{"formula": "GaSb (gallium antimonide)", "sg": "F-43m, no. 216", "case": "under uniaxial tension along [111], all other stress components relaxed", "xc": "r2SCAN meta-GGA", "remark": "past the first instability in r2SCAN", "minimum Ga–Sb distance at maximum stress among atoms that are neighbors in the unstrained crystal [angstrom]": 2.68, "longest Ga-Sb distance at maximum stress among pairs that are neighbours in the undeformed lattice [angstrom]": 3.06}